According to PBE, trigonal CdNiO<sub>2</sub>(11-20) surface (P3m1) (9.8 Å film) has a N(E) within ~0.2 eV of E<sub>F</sub> of 0.464 states/eV per atom, a spin polarization ratio near the Fermi energy of -85.07 % and a largest on-site spin moment of 1.569 μB.
According to r2SCAN, monoclinic cobalt monogermanide(100) surface (11.4 Å film) has a work function φ of 4.50 eV.
According to r2SCAN, cubic dirhodium phosphide(111) surface (Fm-3m) (19.0 Å film) (remark: doubtful: it includes the strain energy of another functional's geometry) has a surface energy γ of 1.59 J m⁻².
According to PBEsol0, tetragonal lithium tetrathiophosphate(100) surface (I-42m) (11.1 Å film) has a theoretical smallest valence-to-conduction band gap at the same k-point of 4.087 eV.
According to revPBE, tetragonal hafnium(IV) oxide(100) surface (P4<sub>2</sub>/nmc) (5.3 Å film) has a CBM depth below vacuum of 1.56 eV. Experimentally, HfO2 (phase not stated) has an electron affinity of 2.5 eV.
According to PBE, the Al<sub>Ga</sub> (q = 0) defect in rhombohedral GaAlP<sub>2</sub> (R3m) (28-atom cell) has an average outward displacement of the defect's nearest neighbors of -0.005 angstrom and a maximum host-atom displacement of 0.005 angstrom.
According to LDA, the Sb<sub>Se</sub> defect (next to 2 Hf and 1 Zr) in monoclinic Hf<sub>2</sub>ZrSe<sub>4</sub>Te<sub>2</sub> (C2/m) (25% Sb) has a N(E) within ~0.4 eV of E<sub>F</sub> of 0.379 states/eV per atom.
According to r2SCAN, trigonal Cd<sub>3</sub>SeTe<sub>2</sub> (P31m) has a theoretical maximum gap around the Fermi energy of 0.898 eV and a theoretical energy of the lowest unoccupied state relative to the highest occupied state of 0.898 eV.